Simulation summary

- BaCa$_2$N$_4$W in Pbca: r2SCAN closest W–N contact distance 1.86 angstrom, closest Ca–N contact distance 2.35 angstrom, closest Ba–N contact distance 2.72 angstrom
- C$_6$H$_7$NO$_3$S in Pca2$_1$: r²SCAN+rVV10 closest H–N contact distance 1.03 angstrom, closest C–H contact distance 1.08 angstrom, nearest-neighbour C–C distance 1.39 angstrom, closest O–S contact distance 1.45 angstrom
- Au$_6$Ba$_{14}$Rh$_3$ in Cm: r2SCAN closest Ba–Rh contact distance 2.85 angstrom, closest Ba–Au contact distance 3.17 angstrom
- Rb2Tl2PtO6 in C2/m: r2SCAN closest Pt–O contact distance 2.02 angstrom, closest Tl–O contact distance 2.31 angstrom, closest Rb–O contact distance 2.82 angstrom
- C$_{18}$H$_{14}$N$_4$O$_2$ in P$\bar{1}$: r²SCAN+rVV10 closest H–N contact distance 1.03 angstrom, closest C–H contact distance 1.08 angstrom, closest C–O contact distance 1.23 angstrom, closest C–N contact distance 1.34 angstrom, nearest-neighbour C–C distance 1.39 angstrom
- Ac$_2$IrLiO$_6$ in R$\bar{3}$: r2SCAN closest Ir–O contact distance 1.96 angstrom, closest Li–O contact distance 2.07 angstrom, closest Ac–O contact distance 2.57 angstrom
- F$_8$K$_2$Pd in C2/m: r2SCAN closest Pd–F contact distance 1.86 angstrom, nearest-neighbour F–F distance 1.92 angstrom, closest K–F contact distance 2.64 angstrom
- La$_3$Pt in Pnma: r2SCAN closest La–Pt contact distance 2.94 angstrom
- RuSc$_2$Zn$_4$ in P4/nmm: r2SCAN closest Sc–Ru contact distance 2.46 angstrom, nearest-neighbour Zn–Zn distance 2.52 angstrom, closest Sc–Zn contact distance 2.79 angstrom
- Ba2In3Ga4Sn in P-4m2: r2SCAN closest In–Ga contact distance 2.71 angstrom, closest Ga–Sn contact distance 2.85 angstrom, closest Ba–Ga contact distance 3.65 angstrom
- CsNpTe$_3$Tl in P2$_1$/m: r²SCAN+rVV10 closest Tl–Te contact distance 3.06 angstrom, closest Np–Te contact distance 3.07 angstrom, closest Cs–Tl contact distance 3.75 angstrom
- Ca$_2$Cu$_4$Ga$_3$Mg in P$\bar{4}$m2: r2SCAN closest Cu–Ga contact distance 2.41 angstrom, closest Mg–Cu contact distance 2.58 angstrom, closest Ca–Ga contact distance 3.18 angstrom
- Bi$_4$Ca$_{10}$O$_3$ in I4/mmm: r²SCAN+rVV10 closest Ca–O contact distance 2.33 angstrom, closest Ca–Bi contact distance 3.21 angstrom
- Co$_4$P$_2$Sc in P4$_2$/mnm: r2SCAN closest Co–P contact distance 2.21 angstrom, closest Sc–P contact distance 2.69 angstrom
- Ca$_2$CrO$_4$ in Pna2$_1$: r²SCAN+U closest Cr–O contact distance 1.77 angstrom, closest Ca–O contact distance 2.24 angstrom
- AgGa$_2$Pd$_2$ in P4/mbm: r2SCAN closest Pd–Ga contact distance 2.56 angstrom, closest Ag–Ga contact distance 2.77 angstrom
- Mg$_2$Pd$_2$Zn$_{15}$ in R$\bar{3}$m: r2SCAN nearest-neighbour Zn–Zn distance 2.52 angstrom, closest Pd–Zn contact distance 2.64 angstrom, closest Mg–Pd contact distance 2.82 angstrom
- AlFe$_2$GaPt$_2$Ti$_2$ in P$\bar{4}$m2: r2SCAN closest Pt–Al contact distance 2.61 angstrom, closest Ti–Pt contact distance 2.61 angstrom, closest Fe–Ga contact distance 2.62 angstrom, closest Ti–Fe contact distance 2.62 angstrom
- Al$_{16}$Ca$_6$Ir$_7$ in Fm$\bar{3}$m: r2SCAN closest Ir–Al contact distance 2.58 angstrom, closest Ca–Al contact distance 3.05 angstrom
- CaGe$_2$MgNi in I$\bar{4}$m2: r2SCAN nearest-neighbour Ge–Ge distance 2.47 angstrom, closest Mg–Ge contact distance 2.55 angstrom, closest Ni–Ge contact distance 2.55 angstrom, closest Ca–Ge contact distance 3.16 angstrom
- MnNbNi$_{14}$ in P4/mmm: r2SCAN nearest-neighbour Ni–Ni distance 2.45 angstrom, closest Mn–Ni contact distance 2.51 angstrom, closest Nb–Ni contact distance 2.51 angstrom
- half-Heusler yttrium palladium bismuthide: r2SCAN closest Pd–Bi contact distance 2.90 angstrom, closest Y–Pd contact distance 2.90 angstrom
- BiNa$_2$SbSe$_4$ in I$\bar{4}$m2: r²SCAN+rVV10 closest Sb–Se contact distance 2.85 angstrom, closest Bi–Se contact distance 2.91 angstrom, closest Na–Se contact distance 2.91 angstrom
- AsClS in P2$_1$/c: r²SCAN+rVV10 closest As–Cl contact distance 2.27 angstrom, closest As–S contact distance 2.27 angstrom
- Ca$_4$Rh$_7$Sn$_6$ in Im$\bar{3}$m: r2SCAN closest Rh–Sn contact distance 2.70 angstrom, closest Ca–Rh contact distance 3.10 angstrom
- Gd$_2$MgO$_6$Pt in P2$_1$/c: r2SCAN closest Pt–O contact distance 2.02 angstrom, closest Mg–O contact distance 2.04 angstrom, closest Gd–O contact distance 2.28 angstrom
- EuRuSn3 in Pm-3n: r2SCAN closest Ru–Sn contact distance 2.68 angstrom, closest Eu–Sn contact distance 3.40 angstrom
- KCeCu2P2 in P-3m1: r2SCAN closest Cu–P contact distance 2.34 angstrom, closest Ce–P contact distance 3.01 angstrom, closest K–Cu contact distance 3.39 angstrom
- Na3AsSO3·7H2O in P21: r2SCAN closest H–O contact distance 0.97 angstrom, closest As–O contact distance 1.69 angstrom, closest As–S contact distance 2.14 angstrom, closest Na–O contact distance 2.27 angstrom
- Bi$_3$O$_7$Pb in C222$_1$: r2SCAN closest Pb–O contact distance 2.14 angstrom, closest Bi–O contact distance 2.20 angstrom
- La$_4$PSe$_3$ in I4/mmm: r²SCAN+rVV10 closest La–P contact distance 2.93 angstrom, closest La–Se contact distance 3.03 angstrom
- Cu$_2$Li$_2$S$_4$Zr in C2/m: r2SCAN closest Cu–S contact distance 2.26 angstrom, closest Li–S contact distance 2.53 angstrom, closest Zr–S contact distance 2.58 angstrom